Computed values

* rhombohedral IrNi [R-3m]: DFT-r2SCAN average Bader volume per Ni atom 10.2 Å3, average Bader volume per Ir atom 15.2 Å3
* orthorhombic Ga2CoTeO8 [Cmmm]: r²SCAN+U average Bader volume per Co atom 6.8 Å3, average Bader volume per Ga atom 6.8 Å3, average Bader volume per Te atom 8.5 Å3, average Bader volume per O atom 11.4 Å3